DFT results

Calculations on the gas-phase reaction of Co(CH2CHCH2)(CO)3 with (CH3)3CNH2 to form Co((CH3)3CNH)(CO)3 by proton transfer and CH3CHCH2 elimination with ωB97X-D3(BJ) (remark: a ground state's spin is unsure) yield an interatomic distance R(Co-N) of the newly created bond in the first product of 1.85 Å, a Mayer bond order between the newly bonded Co and N atoms in the first product of 0.88 and a partial atomic charge (Hirshfeld) on Co in product 1 of 0.06 e.